{"formula": "Ti3Mn", "sg": "Pm-3m", "xc": "DFT (PBEsol)", "remark": "doubtful: the cell is unstable against strain in DFT", "elastic stiffness c11 [GPa]": 98.09, "elastic stiffness c12 [GPa]": 118.0, "elastic stiffness c44 [GPa]": 37.41}
{"formula": "face-centered cubic platinum", "xc": "DFT (PBE)", "elastic stiffness c11 [GPa]": 340.8, "elastic stiffness c12 [GPa]": 195.3, "elastic stiffness c13 [GPa]": 227.4, "elastic stiffness c33 [GPa]": 291.4, "measured": "C11 = 347 GPa (fcc), C12 = 250.7 GPa (cubic, single crystal)"}